crystal  symmetry  theory  average P-site bond length (4 nearest neighbors) [Å]
beta-magnesium pyrophosphate  C2/m, no. 12  GGA-PBEsol  1.543
Ga3In2P5  Cm, no. 8  HSE  2.441
Ga4InP4Sb  Cm, no. 8  r²SCAN  2.425
CsPF4  C2, no. 5  r²SCAN  1.700